Relaxed structures from a DFT study of Hf(CH3)Cp2 adsorbed on Si-terminated HfSi(210) (axes b < c < a)

They can include metastable forms and reference structures, such as a clean host or a free molecule. Learned potentials proposed many of the starting structures, and made any amorphous part.

A slab (C11H13Hf49Si48), relaxed in rev-vdW-DF2 with the first 40 atoms held:
121
Lattice="14.6273 0 0 -0.3528 14.6231 0 0 0 25" pbc="T T F"
Si 0.354 1.42 6
Si 6.852 2.216 6
Si 11.236 5.076 6
Si 3.107 5.872 6
Si 7.491 8.732 6
Si 13.99 9.527 6
Si 3.746 12.387 6
Si 10.244 13.183 6
Hf 12.425 0.544 6.156
Hf 2.293 3.295 6.156
Hf 8.68 4.2 6.156
Hf 13.176 6.951 6.156
Hf 4.935 7.856 6.156
Hf 9.431 10.607 6.156
Hf 1.19 11.512 6.156
Hf 5.686 14.262 6.156
Hf 9.094 0.878 6.669
Hf 13.59 3.629 6.669
Hf 5.349 4.534 6.669
Hf 9.845 7.285 6.669
Hf 1.604 8.19 6.669
Hf 6.1 10.94 6.669
Hf 12.486 11.846 6.669
Hf 2.355 14.596 6.669
Si 4.535 1.957 6.825
Si 11.034 2.753 6.825
Si 0.79 5.613 6.825
Si 7.289 6.409 6.825
Si 11.673 9.269 6.825
Si 3.543 10.065 6.825
Si 7.928 12.925 6.825
Si -0.201 13.721 6.825
Si 4.901 0.217 8.543
Si 9.285 3.077 8.543
Si 1.156 3.873 8.543
Si 5.54 6.732 8.543
Si 12.038 7.528 8.543
Si 1.795 10.388 8.543
Si 8.293 11.184 8.543
Si 12.677 14.044 8.543
Hf 6.716 2.218 8.74
Hf 7.476 8.607 8.739
Hf 0.343 1.29 8.764
Hf 11.24 4.934 8.766
Hf 2.978 5.859 8.762
Hf 13.856 9.522 8.755
Hf 3.743 12.252 8.764
Hf 10.109 13.174 8.755
Hf 3.392 2.55 9.241
Hf 7.913 5.285 9.218
Hf 14.275 6.21 9.221
Hf 4.171 8.934 9.24
Hf 0.423 12.589 9.244
Hf 6.787 13.518 9.234
Si 9.058 0.797 9.344
Hf 11.661 1.628 9.258
Si 1.572 8.103 9.342
Hf 10.534 9.876 9.252
Si 2.267 14.555 9.35
Si 13.503 3.591 9.389
Si 5.314 4.443 9.392
Si 9.748 7.274 9.363
Si 6.019 10.899 9.358
Si 12.452 11.764 9.35
Hf 4.798 0.211 11.178
Si 7.364 1.044 11.231
Hf 1.082 3.854 11.184
Si 10.075 5.568 11.15
Hf 5.522 6.658 11.172
Hf 11.939 7.517 11.217
Hf 1.803 10.297 11.185
Hf 8.211 11.198 11.187
Hf 12.685 13.96 11.186
Hf 9.261 2.99 11.266
Si -0.103 8.383 11.338
Si 6.348 9.234 11.337
Si 13.813 1.936 11.37
Si 3.645 4.723 11.374
Si 10.783 12.053 11.355
Si 2.591 12.884 11.37
Hf 1.477 0.587 11.62
Hf 2.268 6.986 11.611
Hf 13.142 10.64 11.618
Hf 4.882 11.567 11.628
Hf 9.388 14.296 11.607
Hf 12.319 4.269 11.698
Hf 8.639 7.898 11.745
Hf 6.009 3.3 11.753
Si 3.384 2.387 12.042
Si 7.75 5.308 11.967
Si 14.347 6.045 11.961
Si 11.499 1.619 12.082
Si 4.026 8.957 12.059
Si 10.562 9.752 12.054
Si 0.268 12.603 12.062
Si 6.804 13.379 12.053
H 7.683 8.178 13.69
Hf 9.798 5.721 13.799
H 12.59 7.362 13.78
H 7.591 1.318 13.929
H 12.966 4.666 13.892
C 7.567 2.378 14.165
H 5.357 2.819 14.157
C 8.571 7.691 14.195
C 6.387 3.188 14.252
C 12.142 5.225 14.378
C 12.026 6.661 14.402
C 8.647 3.112 14.688
H 9.085 8.511 14.71
C 6.755 4.43 14.804
H 9.63 2.691 14.883
H 6.077 5.256 15.02
H 8.029 7.107 14.968
C 8.147 4.398 15.099
C 11.397 4.727 15.486
C 11.202 7.016 15.492
H 11.318 3.681 15.77
H 10.928 8.029 15.772
H 8.572 4.999 15.905
C 10.819 5.828 16.164
H 10.204 5.777 17.06

A slab (C11H13Hf49Si48), relaxed in rev-vdW-DF2 with the first 40 atoms held:
121
Lattice="14.6273 0 0 -0.3528 14.6231 0 0 0 25" pbc="T T F"
Si 0.354 1.42 6
Si 6.852 2.216 6
Si 11.236 5.076 6
Si 3.107 5.872 6
Si 7.491 8.732 6
Si 13.99 9.527 6
Si 3.746 12.387 6
Si 10.244 13.183 6
Hf 12.425 0.544 6.156
Hf 2.293 3.295 6.156
Hf 8.68 4.2 6.156
Hf 13.176 6.951 6.156
Hf 4.935 7.856 6.156
Hf 9.431 10.607 6.156
Hf 1.19 11.512 6.156
Hf 5.686 14.262 6.156
Hf 9.094 0.878 6.669
Hf 13.59 3.629 6.669
Hf 5.349 4.534 6.669
Hf 9.845 7.285 6.669
Hf 1.604 8.19 6.669
Hf 6.1 10.94 6.669
Hf 12.486 11.846 6.669
Hf 2.355 14.596 6.669
Si 4.535 1.957 6.825
Si 11.034 2.753 6.825
Si 0.79 5.613 6.825
Si 7.289 6.409 6.825
Si 11.673 9.269 6.825
Si 3.543 10.065 6.825
Si 7.928 12.925 6.825
Si -0.201 13.721 6.825
Si 4.901 0.217 8.543
Si 9.285 3.077 8.543
Si 1.156 3.873 8.543
Si 5.54 6.732 8.543
Si 12.038 7.528 8.543
Si 1.795 10.388 8.543
Si 8.293 11.184 8.543
Si 12.677 14.044 8.543
Hf 10.107 13.183 8.748
Hf 0.353 1.284 8.757
Hf 6.716 2.208 8.755
Hf 11.23 4.943 8.766
Hf 2.973 5.863 8.761
Hf 7.492 8.595 8.758
Hf 13.857 9.52 8.763
Hf 3.745 12.249 8.763
Hf 11.659 1.622 9.245
Hf 3.39 2.551 9.245
Hf 7.912 5.281 9.238
Hf 14.273 6.211 9.233
Hf 4.172 8.935 9.247
Hf 0.422 12.592 9.248
Hf 6.782 13.519 9.24
Si 9.053 0.795 9.347
Si 13.51 3.586 9.347
Si 5.309 4.447 9.349
Si 1.57 8.106 9.35
Hf 10.525 9.857 9.266
Si 12.45 11.755 9.349
Si 9.755 7.246 9.407
Si 6.023 10.898 9.351
Si 2.275 14.552 9.354
Hf 4.812 0.215 11.186
Hf 9.293 2.983 11.183
Hf 1.075 3.86 11.179
Hf 5.544 6.635 11.183
Hf 11.961 7.511 11.208
Hf 1.807 10.297 11.191
Hf 8.201 11.201 11.176
Hf 12.692 13.959 11.182
Si 6.349 9.226 11.329
Si 10.776 12.081 11.281
Si 7.383 1.078 11.354
Si 13.833 1.918 11.362
Si 3.636 4.73 11.367
Si 10.09 5.569 11.361
Si -0.102 8.388 11.359
Si 2.598 12.885 11.371
Hf 1.495 0.593 11.625
Hf 5.99 3.319 11.618
Hf 12.381 4.243 11.613
Hf 2.267 6.99 11.62
Hf 13.147 10.654 11.632
Hf 4.887 11.561 11.618
Hf 9.392 14.309 11.613
Hf 8.625 7.905 11.813
Si 7.755 5.248 12.015
Si 14.328 6.034 12.014
Si 10.579 9.753 12.027
Si 6.799 13.379 12.043
Si 11.513 1.64 12.064
Si 3.413 2.397 12.061
Si 4.029 8.952 12.063
Si 0.274 12.608 12.073
H 12.394 7.01 13.538
H 8.676 6.947 13.804
H 7.594 8.408 13.851
H 7.921 11.419 13.878
H 10.418 12.475 14.062
C 8.512 7.946 14.303
C 12.051 7.534 14.438
H 13.527 9.214 14.62
Hf 10.304 9.34 14.669
C 8.643 11.248 14.68
C 9.932 11.832 14.796
C 12.697 8.651 15.045
H 10.446 6.169 15.168
C 11.083 7.033 15.339
H 8.136 7.583 15.275
C 8.399 10.478 15.846
C 10.487 11.421 16.031
H 7.488 9.927 16.066
C 12.121 8.831 16.325
H 11.461 11.715 16.413
C 11.108 7.845 16.5
C 9.537 10.585 16.685
H 12.405 9.588 17.051
H 10.487 7.714 17.383
H 9.653 10.128 17.664

A slab (C11H13Hf49Si48), relaxed in rev-vdW-DF2 with the first 40 atoms held:
121
Lattice="14.6273 0 0 -0.3528 14.6231 0 0 0 25" pbc="T T F"
Si 0.354 1.42 6
Si 6.852 2.216 6
Si 11.236 5.076 6
Si 3.107 5.872 6
Si 7.491 8.732 6
Si 13.99 9.527 6
Si 3.746 12.387 6
Si 10.244 13.183 6
Hf 12.425 0.544 6.156
Hf 2.293 3.295 6.156
Hf 8.68 4.2 6.156
Hf 13.176 6.951 6.156
Hf 4.935 7.856 6.156
Hf 9.431 10.607 6.156
Hf 1.19 11.512 6.156
Hf 5.686 14.262 6.156
Hf 9.094 0.878 6.669
Hf 13.59 3.629 6.669
Hf 5.349 4.534 6.669
Hf 9.845 7.285 6.669
Hf 1.604 8.19 6.669
Hf 6.1 10.94 6.669
Hf 12.486 11.846 6.669
Hf 2.355 14.596 6.669
Si 4.535 1.957 6.825
Si 11.034 2.753 6.825
Si 0.79 5.613 6.825
Si 7.289 6.409 6.825
Si 11.673 9.269 6.825
Si 3.543 10.065 6.825
Si 7.928 12.925 6.825
Si -0.201 13.721 6.825
Si 4.901 0.217 8.543
Si 9.285 3.077 8.543
Si 1.156 3.873 8.543
Si 5.54 6.732 8.543
Si 12.038 7.528 8.543
Si 1.795 10.388 8.543
Si 8.293 11.184 8.543
Si 12.677 14.044 8.543
Hf 11.246 4.938 8.735
Hf 7.484 8.596 8.746
Hf 0.344 1.292 8.767
Hf 6.716 2.209 8.762
Hf 2.979 5.857 8.752
Hf 13.844 9.527 8.753
Hf 3.741 12.257 8.753
Hf 10.121 13.165 8.77
Hf 11.658 1.624 9.248
Hf 3.387 2.557 9.243
Hf 7.903 5.28 9.221
Hf 14.281 6.205 9.245
Hf 4.18 8.938 9.21
Hf 10.534 9.87 9.238
Hf 6.781 13.526 9.243
Si 9.058 0.788 9.349
Si 9.762 7.246 9.331
Si 6.017 10.909 9.339
Hf 0.421 12.59 9.255
Si 13.498 3.595 9.404
Si 5.304 4.452 9.358
Si 1.588 8.096 9.35
Si 12.46 11.753 9.416
Si 2.268 14.561 9.351
Si -0.133 8.372 11.135
Hf 4.809 0.223 11.187
Hf 9.282 2.969 11.172
Hf 1.083 3.871 11.188
Si 10.039 5.555 11.181
Hf 5.56 6.65 11.18
Hf 1.779 10.294 11.194
Hf 8.212 11.201 11.177
Hf 12.686 13.966 11.199
Hf 11.94 7.49 11.279
Si 6.36 9.254 11.337
Si 7.377 1.076 11.367
Si 13.825 1.938 11.378
Si 3.638 4.76 11.385
Si 10.801 12.032 11.377
Si 2.588 12.889 11.357
Hf 1.488 0.601 11.624
Hf 6.001 3.334 11.629
Hf 8.606 7.89 11.585
Hf 4.894 11.582 11.606
Hf 9.392 14.294 11.624
Hf 2.243 7.032 11.686
Hf 12.335 4.27 11.777
Hf 13.171 10.555 11.812
Si 4.064 8.999 11.938
Si 7.775 5.29 12.041
Si 14.327 6.047 12.035
Si 10.488 9.707 12.014
Si 11.498 1.625 12.059
Si 3.413 2.414 12.061
Si 0.275 12.627 12.055
Si 6.807 13.376 12.065
H 10.212 5.279 13.684
H 3.116 7.396 13.704
Hf -0.146 8.173 13.791
H 12.551 10.931 13.861
C 11.206 5.6 13.984
H 2.387 9.947 14.228
C 11.545 6.923 14.347
C 2.205 7.701 14.281
H 10.879 7.783 14.304
C 13.299 10.189 14.266
H 12.223 3.636 14.405
C 12.261 4.731 14.401
C 1.96 9.059 14.692
H 13.996 10.824 14.829
C 12.795 6.875 15.042
H 12.644 9.675 14.998
C 13.223 5.513 15.065
H 1.562 5.763 15.176
C 1.54 6.849 15.209
H 14.112 5.121 15.551
H 13.054 7.604 15.815
C 1.129 9.02 15.837
C 0.874 7.66 16.152
H 0.761 9.881 16.388
H 0.271 7.303 16.984

A slab (C11H13Hf49Si48), relaxed in rev-vdW-DF2 with the first 40 atoms held:
121
Lattice="14.6273 0 0 -0.3528 14.6231 0 0 0 25" pbc="T T F"
Si 0.354 1.42 6
Si 6.852 2.216 6
Si 11.236 5.076 6
Si 3.107 5.872 6
Si 7.491 8.732 6
Si 13.99 9.527 6
Si 3.746 12.387 6
Si 10.244 13.183 6
Hf 12.425 0.544 6.156
Hf 2.293 3.295 6.156
Hf 8.68 4.2 6.156
Hf 13.176 6.951 6.156
Hf 4.935 7.856 6.156
Hf 9.431 10.607 6.156
Hf 1.19 11.512 6.156
Hf 5.686 14.262 6.156
Hf 9.094 0.878 6.669
Hf 13.59 3.629 6.669
Hf 5.349 4.534 6.669
Hf 9.845 7.285 6.669
Hf 1.604 8.19 6.669
Hf 6.1 10.94 6.669
Hf 12.486 11.846 6.669
Hf 2.355 14.596 6.669
Si 4.535 1.957 6.825
Si 11.034 2.753 6.825
Si 0.79 5.613 6.825
Si 7.289 6.409 6.825
Si 11.673 9.269 6.825
Si 3.543 10.065 6.825
Si 7.928 12.925 6.825
Si -0.201 13.721 6.825
Si 4.901 0.217 8.543
Si 9.285 3.077 8.543
Si 1.156 3.873 8.543
Si 5.54 6.732 8.543
Si 12.038 7.528 8.543
Si 1.795 10.388 8.543
Si 8.293 11.184 8.543
Si 12.677 14.044 8.543
Hf 0.354 1.283 8.761
Hf 6.714 2.208 8.762
Hf 11.231 4.945 8.759
Hf 2.97 5.867 8.755
Hf 7.488 8.594 8.76
Hf 13.856 9.522 8.755
Hf 3.747 12.248 8.763
Hf 10.109 13.178 8.759
Hf 11.656 1.622 9.243
Hf 3.389 2.549 9.245
Hf 14.272 6.21 9.245
Hf 4.173 8.936 9.24
Hf 10.525 9.861 9.245
Hf 0.423 12.59 9.244
Hf 6.784 13.519 9.249
Si 13.508 3.587 9.346
Hf 7.912 5.29 9.268
Si 1.564 8.11 9.348
Si 12.448 11.763 9.347
Si 9.054 0.793 9.351
Si 5.309 4.446 9.353
Si 9.756 7.253 9.401
Si 6.024 10.898 9.353
Si 2.276 14.553 9.355
Hf 4.815 0.217 11.189
Hf 9.316 2.969 11.166
Hf 1.062 3.877 11.186
Hf 5.53 6.638 11.195
Hf 11.963 7.533 11.184
Hf 1.796 10.305 11.181
Hf 8.208 11.19 11.188
Hf 12.688 13.955 11.185
Si 3.627 4.727 11.327
Si 10.111 5.576 11.309
Si 6.344 9.226 11.333
Si 7.389 1.079 11.367
Si 13.836 1.921 11.362
Si -0.105 8.39 11.361
Si 10.779 12.052 11.355
Si 2.6 12.889 11.368
Hf 1.492 0.593 11.624
Hf 5.979 3.311 11.634
Hf 12.386 4.252 11.613
Hf 2.254 6.991 11.61
Hf 13.147 10.651 11.617
Hf 4.891 11.566 11.621
Hf 9.398 14.303 11.622
Hf 8.628 7.902 11.812
Si 7.766 5.242 12.029
Si 4.005 8.974 12.029
Si 10.588 9.734 12.023
Si 11.519 1.635 12.057
Si 3.41 2.4 12.063
Si 14.298 6.063 12.065
Si 0.276 12.614 12.062
Si 6.813 13.37 12.067
H 4.734 6.6 13.439
H 7.776 8.625 13.75
H 9.499 8.033 13.929
H 9.725 3.31 14.001
H 10.874 5.752 14.123
C 8.451 7.93 14.327
H 4.969 4.093 14.442
C 5.279 6.315 14.35
Hf 7.724 5.78 14.672
C 9.572 4.053 14.782
C 5.341 5.005 14.91
C 10.204 5.318 14.865
H 5.813 8.314 15.179
C 5.764 7.236 15.309
H 8.539 8.484 15.277
C 8.752 3.89 15.927
C 9.798 5.932 16.081
H 8.147 3.016 16.155
C 5.869 5.125 16.216
H 10.123 6.903 16.444
C 6.151 6.502 16.457
C 8.911 5.048 16.742
H 6.029 4.308 16.915
H 6.561 6.92 17.373
H 8.438 5.22 17.704
